At the rev-vdW-DF2 level, the reaction cyclo[C(CH3)(O)CHCHCHCH]* → cyclo[C(CH3)(O)CHCCHCH]* + H* on Rh(100) (remark: not checked against measurements) shows a reaction energy with each species adsorbed separately of 0.45 eV. At the HSE06-D3(BJ)//r²SCAN+rVV10 with a ωB97M-V cluster correction level, the reaction N-H* + N-InMe2* → (N)2InMe* + CH4 (later ligand exchange; following N-H* + InMe3 → N-InMe2* + CH4; the grafted In is bonded to one N and two NH2 of the surface) on β-Si$_{3}$N$_{4}$(0001) with respective NH$_{2}$ and NH surface densities of 6.0 and 6.0 nm⁻² (calculated in a cell of 1.50 square nanometers) (remark: not checked against measurements) shows an E(separated products) − E(initial state) of -0.17 eV, a ΔE$_{r}$ to the adsorbed state, before desorption of -0.31 eV and a ΔE for desorption of the volatile product of 0.14 eV. According to RPBE//r²SCAN+rVV10, the etch step (*Si)2(*SiH)SiH + F2(g) → (*Si)(*SiH)SiHF + *SiF (F2 breaking the Si-Si back bond; biaxially strained by -2%) on hydrogen-passivated Si(100)-2×1 surface with one hydrogen atom on each dimer atom (computational cell spanning 1.14 nm² in the surface plane) (remark: not checked against measurements) has an E(product) − E(separated reactants) of -5.89 eV. According to optB88-vdW//rev-vdW-DF2, the reaction AlH2(Me-amd)* → AlH(Me-amd)* + H* on Al/Cu-terminated η2-CuAl(001) (axes b < c < a) (Me-amd: N,N'-dimethylacetamidinate) (remark: this method puts whole depositions too far uphill) has a reaction energy with each species adsorbed separately of -0.25 eV. According to rev-vdW-DF2//r²SCAN+rVV10, the etch step CF4(g) → CF3 (on 1 Ru) + F (on 1 Ru), where the CF3 is held only through its F, with no bond from its C to the surface (CF4 breaking its C-F bond) on bare RuO2(110) (1.18 nm² cell) (remark: not checked against measurements; a far lower form of the product probably exists; its electronic state is in doubt; r2SCAN+rVV10's magnetism here may be an artefact) has an E(product) − E(separated reactants) of 1.13 eV. According to r²SCAN+rVV10//rev-vdW-DF2, the surface reaction CH$_{3}$CH(CH$_{3}$)NC(CH$_{3}$)N(ads) → CH$_{3}$C(CH$_{3}$)NC(CH$_{3}$)N(ads) + H(ads) on NiAl(110) (Al/Ni termination, Al precoverage 12.8 nm⁻²) (0.94 nm² of surface per periodic cell) (remark: not checked against measurements; the surface itself rearranges) has a reaction energy with each species adsorbed separately of 1.10 eV. According to optB88-vdW//rev-vdW-DF2, the splitting of surface-bound SiH$_{3}$Cl into adsorbed SiH$_{3}$ and one chlorine adatom on the silicon-terminated (111) face of CoSi$_{2}$ precovered with 5.4 cobalt atoms per square nanometer (1.12 nm² of surface per periodic cell) (remark: not checked against measurements; an adsorbed state may be short-lived; it may split as it lands) has a reaction energy with each species adsorbed separately of -0.36 eV. At the RPBE//rev-vdW-DF2 level, the reaction cyclo[CH2CH2CHCHCH]* → CpH* + H* on Al/Cu-terminated θ-CuAl2(101) (remark: not checked against measurements) shows a reaction energy with each species adsorbed separately of 0.53 eV. At the RPBE//r²SCAN+rVV10 level, the etch step *OH + *OH → *O + H2O(g) (H2O forming from OH and a neighbouring OH; once the site has reacted with 2 HCl) on bare (1$\bar{1}$02)-oriented α-Al$_{2}$O$_{3}$ surface (computational cell spanning 1.22 nm² in the surface plane) (remark: not checked against measurements; the initial surface may have a lower form) shows a net energy change of the reaction ending in isolated products of 2.76 eV and a reaction energy with the products still on the surface, before desorption of 1.21 eV. At the r²SCAN+rVV10 level, the reaction Si-N + HBr → Si-Br + H-N of one molecule with one Si-N bond in amorphous SiBCN (hydrogen content 8 at.%, cell composition Si$_{28}$B$_{24}$N$_{54}$C$_{8}$H$_{10}$) (one representative bond, d(Si–N) = 1.69 Å, attacked Si bound to 3 N + 1 C, leaving N to 1 H + 2 Si, angles to the bond at N = 110°, 123°) (remark: this method missed its lab check on reaction energies; the glass is a bond-switching model; other bonds change too; this glass's gap and easiest reactions may be those of defects; the molecule splits at another bond first) shows a reaction energy relative to the gas-phase molecule and the pristine glass (negative = exothermic) of 3.42 eV. At the r²SCAN+rVV10//rev-vdW-DF2 level, SiH$_{3}$Cl* → SiH$_{3}$* + Cl* on the Si-terminated tetragonal MoSi$_{2}$(112) surface with 4.0 N(CH$_{3}$)$_{2}$/nm² preadsorbed (1.24 nm² of surface per periodic cell) (remark: not checked against measurements; an adsorbed state may be short-lived) shows a reaction energy with each species adsorbed separately of -0.62 eV. At the r²SCAN+rVV10 level, the reaction O-H* + O-GaMe2* → (O)2GaMe* + CH4 (later ligand exchange; following O-H* + GaMe3 → O-GaMe2* + CH4; the grafted Ga is bonded to two O of the surface) on hydroxylated monoclinic HfO2(001), with 7.6 bridging OH per nm² (1.06 nm² cell) (remark: not checked against measurements) shows a reaction energy to the infinitely separated products, at the most favorable site found of -0.32 eV. According to rev-vdW-DF2, the reaction Al(C2H5)* → Al* + C2H5* on Al-terminated D023-ZrAl3(110) (remark: this method puts whole depositions too far uphill) has a reaction energy with each species adsorbed separately of 0.11 eV. At the rev-vdW-DF2 level, the reaction AlH(CH3)2* → AlH(CH3)* + CH3* on Al-terminated Al3Ta(110) precovered with 8.6 Cl per nm² (1.4 nm² cell) (remark: this method puts whole depositions too far uphill; the surface itself rearranges; the layer rearranges into a lower form than its reference; an adsorbed state may be short-lived; the layer has a lower arrangement that the search missed; may include a further rebuilding of the surface) shows a reaction energy with each species adsorbed separately of 0.67 eV. At the r²SCAN+rVV10//rev-vdW-DF2 level, H loss from cyclic CH$_{2}$CH$_{2}$CH$_{2}$CH$_{2}$CH$_{2}$* to cyclic CH$_{2}$CH$_{2}$CH$_{2}$CH$_{2}$CH* and adsorbed H on Al-terminated Ni$_{2}$Al$_{3}$(10$\bar{1}$1) (remark: not checked against measurements) shows a reaction energy with each species adsorbed separately of -0.54 eV. According to HSE06-D3(BJ)//r²SCAN+rVV10, the etch step (*GeCl)(*Si)2SiCl + H(g) → Si-H-Si, with the radical bridging the two atoms whose bond has parted (H• breaking the Si-Si back bond) on Si$_{0.5}$Ge$_{0.5}$(100) 2×1 with a single Cl bonded to each dimer atom (before the step the site Si has bonds of 2.05 (to Cl), 2.35 and 2.36 (to Si) and 2.47 Å (to Ge), 1.22 nm² slab cell) (remark: not checked against measurements; one random arrangement of the alloy; the product isn't quite the equation's) has an E$_{rxn}$ at the lowest-energy site found, separated reactants → product of -0.88 eV.